Simulation summary

compound, case, theory, remark, ΔE‡ measured from the infinitely separated reactants [eV], "reverse barrier height Eb,rev [eV]"
α-cristobalite SiO2(101) with 4.9 single silanols per nm², "reaction O-InEt2* + O3 → O-InEt(OOOEt)* (oxidant's insertion; following O-H* + InEt3 → O-InEt2* + C2H6; the grafted In is bonded to one O and one OH of the surface), 1.63 nm² cell", RPBE//r²SCAN+rVV10, not checked against measurements; its electronic state is in doubt; one determinant describes ozone poorly, -0.26, 1.95